DFT results

At the HSE06-D3(BJ) on r2SCAN+rVV10 geometries level, the PtS₂/Ga₂Te₃ heterobilayer with polar α-In₂Se₃-type Ga₂Te₃ (2×2 on √3×√3 cells at 30° twist, polar layer strained to fit, change on reversing P from away from PtS₂ to toward it) (remark: not checked against measurements) shows a change in total energy per unit area of 1.28 meV/Å^2 and a change in the electric potential rise from the lower to the upper vacuum region of 1.793 V.